Calculated properties

LAK on r2SCAN geometries run on amorphous Ga-Zn oxide (Ga:Zn = 2:1), Ga atom (neighbours O at 1.83, 1.83, 1.87 and 1.87 Å; nearest metal Ga at 2.94 Å; 2.49 Å from the defect) at an O vacancy holding two H (charge +1; as two H on metals; the missing O was bonded to 2 Ga and 2 Zn; nearest metals Ga at 2.2 Å, Zn at 2.4 Å, Ga at 2.4 Å, Zn at 2.6 Å and Ga at 3.6 Å) (remark: a learned potential made the glass; the isotropic part lacks core polarization; this form is never the stable one in HSE06) finished: isotropic ⁶⁹Ga hyperfine interaction A_iso = -34.1 MHz, ⁶⁹Ga hyperfine tensor principal component with the smallest absolute value = -33.2 MHz, intermediate-magnitude principal component of the gallium-69 hyperfine interaction = -34.2 MHz, principal ⁶⁹Ga hyperfine coupling constant of largest magnitude = -34.9 MHz
harmonic transition-state theory on RPBE//rev-vdW-DF2 run on H-transfer step from adsorbed AlHCl₂ to the Rh(111) surface, AlHCl₂* → AlCl₂* + H* finished: base-10 logarithm of the per-site reverse rate constant in s⁻¹ at 300 °C and unit coverages = 12.9, log10 of the reactive uptake coefficient per gas-surface collision at T = 300 °C = 0.0
transition-state theory on rev-vdW-DF2//r2SCAN+rVV10 (no better than guessing on published processes) run on bare W(110) versus amorphous Si3N4 with 4.3 NH2 and 4.3 NH per nm², initial uptake of Mo(CO)6 after the inhibitor acetylacetone (enol) (100 Pa; a layer with a one-molecule gap in each cell wherever it stays), precursor at 10 Pa (remark: this method missed its lab check on sticking probabilities; first steps on ideal surfaces, not a film's selectivity; one patch of a glass that a learned potential made; the slab has a lower form; this approach missed its lab check on selectivity; uptake on W(110) may be too high) finished: log10 uptake rate on W(110) minus log10 uptake rate on Si₃N₄ at 150 °C = 13.2, log10 uptake rate on W(110) minus log10 uptake rate on Si₃N₄ at 250 °C = 11.5, log10 uptake rate on W(110) minus log10 uptake rate on Si₃N₄ at 350 °C = 10.3
PBEsol run on Lu-doped wurtzite AlN with Lu on 16.7% of cation sites, (0001) film under +3% biaxial strain, one quasirandom Al₄₀Lu₈N₄₈ supercell, lowest of the unconstrained polarization-reversal paths found, 48 f.u. reversed (remark: not checked against measurements) finished: switching barrier Eb = 58.9 meV per formula unit
r2SCAN on r2SCAN+rVV10 geometries run on Mo(110) with one threefold-site O atom per two top-layer Mo atoms (2×1 periodicity), surface Mo atom (bonded to H, O and 10 Mo, and to S of the adsorbate; 1.1 Å below the adsorbate-free surface's top heavy atom) beside reacted H2S (split into SH (on Mo) and H (on Mo)), 0.89 nm⁻² coverage (remark: other products may be lower) finished: ground-state q_Bader(Mo) = 0.67 e, net Bader charge of the core-ionized molybdenum atom, core-hole charge included = 0.19 e
r2SCAN+rVV10//rev-vdW-DF2 run on an adlayer of CH3O on Al/Sc-terminated Al3Sc(111), 1.16 nm² cell (remark: not checked against measurements) finished: average formation energy per adsorbate at a coverage of 0.9 nm⁻², relative to gas-phase CH₄, H₂O and H₂ = -0.56 eV, average formation energy per adsorbate at a coverage of 3.4 nm⁻², relative to gas-phase CH₄, H₂O and H₂ = -0.48 eV, average formation energy per adsorbate at a coverage of 5.2 nm⁻², relative to gas-phase CH₄, H₂O and H₂ = -0.41 eV, average formation energy per adsorbate at a coverage of 6.9 nm⁻², relative to gas-phase CH₄, H₂O and H₂ = -0.32 eV, average formation energy per adsorbate at a coverage of 8.6 nm⁻², relative to gas-phase CH₄, H₂O and H₂ = -0.22 eV, average formation energy per adsorbate at a coverage of 10.3 nm⁻², relative to gas-phase CH₄, H₂O and H₂ = -0.10 eV
r2SCAN run on InGaZnO₄ in the amorphous state, O atom (bonded to 1 Ga and 3 Zn; 3.02 Å from the defect) at an O vacancy holding one H (charge -1; as H on metal; the missing O was bonded to 1 Ga and 2 Zn; nearest metals Ga at 1.7 Å, Zn at 1.9 Å, Zn at 2.1 Å, Ga at 3.2 Å and Ga at 3.6 Å) (remark: not checked against measurements; a learned potential made the glass; it may ionize in a larger cell; metals trap two of the electrons, and in HSE06 such forms are almost never as stable as charge +1; without the cell's charged background, about 0.2 eV higher per unit of positive charge; with the core hole its sign may differ) finished: O 1s binding energy shift without final-state effects, relative to the O average in the defect-free film = 0.24 eV, O 1s binding energy shift in the initial-state approximation, relative to the same atom without the defect = -0.10 eV
rev-vdW-DF2 run on bare m-HfO₂(1̄11) surface, ordered monolayer of the amine C4H11N (R-NH2 → RNH2*, R = butyl), areal density 4.58 nm⁻², 2-molecule supercell finished: count of tail torsion angles in the gauche state = 0 per cell, average number of molecule–surface bonds = 1 per molecule, average distance from the adsorbate's N to the surface Hf atoms it is bonded to = 2.40 angstrom
scalar-relativistic r2SCAN run on isolated neutral Fe–Cd diatomic system, vs. Ecm, classical scattering on the repulsive part of V(r), lowest state found (remark: not checked against measurements) finished: diffusion cross-section Q⁽¹⁾ at E = 100 eV = 4.30 Å², diffusion cross-section Q⁽¹⁾ at E = 300 eV = 2.62 Å², diffusion cross-section Q⁽¹⁾ at E = 1000 eV = 1.41 Å², diffusion cross-section Q⁽¹⁾ at E = 3000 eV = 0.763 Å²
PBEsol run on cubic nickel (Fm3̄m, #225), S adatom on the (111) surface, S* on the step hcp site, S–Ni bonds: 1 to the step edge and 2 to the terrace, one adsorbate per 7.3 Å step length, non-reconstructed (332) vicinal slab, 11.3 Å terraces, close-packed B-step with a triangular microfacet finished: local magnetic moment on S = 0.0 μB
r2SCAN+rVV10 run on β-Si3N4(0001) with 6.0 NH2 and 6.0 NH per nm², etch step (*N)2(*NH)SiH + HF(g) + H2O(g) → (*N)2SiHF···*NH2 + H2O(g) (HF adding across the Si-N back bond (to *NH), with H2O as the proton's relay), 1.50 nm² cell (remark: charges from the smooth valence density) finished: transition-state Bader charge q of the reacting silicon atom = 2.98 e, transition-state Bader charge q of the reacting nitrogen atom = -1.90 e, transition-state Bader charge q of the reacting fluorine atom = -0.82 e, transition-state Bader charge q of the reacting oxygen atom = -1.30 e
scalar-relativistic PBE0 run on isolated neutral Fe–Re diatomic system, lowest-energy electronic solution found, head-on encounter, energy as ECM (remark: not checked against measurements) finished: apsis of the collision at 300 eV = 0.845 angstrom, apsis of the collision at 1000 eV = 0.640 angstrom, apsis of the collision at 3000 eV = 0.4648 angstrom
r2SCAN + a Boltzmann size-effect model run on tetragonal CaCu₂Ge₂ (I4/mmm, #139), single-crystalline, (110) top surface, I ∥ [11̄0], specularity parameter p = 0 at all surfaces (remark: not checked against measurements; its bulk resistivity comes from a calculation that missed its lab check) finished: ρ(295 K) of a square wire, w = h = 5 nm = 40.1 μΩ-cm, ρ(295 K) of a square wire, w = h = 10 nm = 25.8 μΩ-cm, ρ(295 K) of a square wire, w = h = 20 nm = 18.6 μΩ-cm
transition-state theory on optB88-vdW//r2SCAN+rVV10 run on clean TiN (100) facet, reaction HexSH → C6H13S* + H* (by S-H scission, with the H going to the surface's N; HexSH = hexanethiol), supercell area 1.16 nm², p_gas = 10 Pa (remark: r2SCAN+rVV10 missed its lab check on sticking probabilities; crowded by its periodic images) finished: log10 of the first-order rate constant for reaction of the adsorbed species, in s⁻¹, at 250 °C = 10.6
DD-PBE0 run on an O vacancy in amorphous In-Ga-Zn oxide (In:Ga:Zn = 1:3:6), mean over samples, Fermi level at the conduction band minimum, against ½O2 (remark: a learned potential made the glass; not checked against measurements) finished: E_form (q = +2, most stable site) = 3.56 eV, E_form (q = 0, most stable site) = 2.59 eV
r2SCAN run on N interstitial located at the Sigma 5 (210)[001] symmetric tilt boundary in fluorite NiSi₂, most favorable interstitial site, 1 solute per 1.30 nm² of boundary (remark: not checked against measurements) finished: ΔE_seg (bulk interstitial reference in NiSi₂, negative = segregation favored) = -2.69 eV